Formula; System; Method; Result
first transition state in the aqueous cleavage of the Ge-Si bond of Ge(OH)2-Si on an edge of a ten-atom cage cut from silicon and capped with H, as on a (100) face, with Si elsewhere (a cluster model of SiGe) by OH⁻; "3 further explicit waters, etchant at 1 mol/L, associative path; at this point: Ge-O forms"; ωB97M-V/SMD//B3LYP-D4; "Ge-Si WBO (bond to leaving group) 0.93; IAO charge on the central Ge atom 0.90 e; IAO charge on the leaving Si 0.04 e; WBI(Ge–O, forming) 0.08"
transition state in the aqueous cleavage of the Ge-Si bond of GeH2(SiH3)-SiH3 (a cluster model of SiGe) by HF; "4 further explicit waters, etchant at 1 mol/L, direct path with no adduct; at this point: Ge-F forms, Ge-Si breaks and 4 H transfers"; ωB97M-V/SMD//B3LYP-D4; "Ge-Si WBO (bond to leaving group) 0.18; IAO charge on the central Ge atom 0.61 e; IAO charge on the leaving Si -0.02 e; WBI(Ge–F, forming) 0.49"
intermediate (INT) along the aqueous-phase pathway for Ge–Si bond breaking by the OH⁻ anion in the GeH2(SiH3)-SiH3 cluster model of SiGe; "1 further explicit water, etchant at 1 mol/L, direct path with no adduct; at this point: with the bond broken and a new group on the center"; ωB97M-V/SMD//B3LYP-D4; "Ge-Si WBO (bond to leaving group) 0.03; IAO charge on the central Ge atom 0.63 e; IAO charge on the leaving Si -0.29 e; new-bond Ge–O Wiberg index 0.73"
TS2, oxidation of Ge-Si by the ClO⁻ ion in water, cluster Ge(SiH3)2(OH)-SiH3 (model of SiGe); "3 further explicit waters, etchant at 1 mol/L, multistep oxidation; at this point: Ge-O forms, Ge-Si breaks and O-Cl breaks"; ωB97M-V/SMD//B3LYP-D4; "Ge-Si WBO (bond to leaving group) 0.78; IAO charge on the central Ge atom 0.25 e; IAO charge on the leaving Si 0.62 e; WBI(Ge–O, forming) 0.09"
first intermediate of H2O2-mediated aqueous oxidation of the Ge-Si bond in Ge(SiH3)(OH)2-SiH3, a cluster representing SiGe; "no further explicit waters, etchant at 1 mol/L, multistep oxidation; at this point: adduct"; ωB97M-V/SMD//B3LYP-D4; "Ge-Si WBO (bond to leaving group) 0.94; IAO charge on the central Ge atom 0.84 e; IAO charge on the leaving Si 0.42 e"